Simulation summary

Formula	Symmetry	Case	Functional	Remark	Result
trigonal CdHg4Zn3Te8	P3m1	-	r2SCAN	doubtful: the gap is so narrow that the bands may be inverted	directional harmonic mean hole mass ⟨1/mh*⟩⁻¹ 0.075 m_0
trigonal Ta2Nb3HfC6	P3m1	-	HSE06	-	electronic density of states near the Fermi level (within about 0.4 eV) 0.269 states/eV per atom
trigonal TiSi2C3	P3m1	5 GPa	PBEsol	-	calculated bandgap 1.20 eV
tetragonal Ni3Cu	I4/mmm	-	LDA	-	electronic density of states near the Fermi level (within about 0.2 eV) 1.329 states/eV per atom; average band velocity magnitude at EF 2.015 10⁵ m/s; near-EF spin polarization -64.66 %; largest single-site spin moment (m_max) 0.500 Bohr magnetons